| Formula | System | Functional | Number of broken back bonds per cell |
|---|---|---|---|
| initially bare ZrN(100), after adsorbing 7.2 I per nm² | 0.84 nm² cell | r2SCAN+rVV10 | 0 |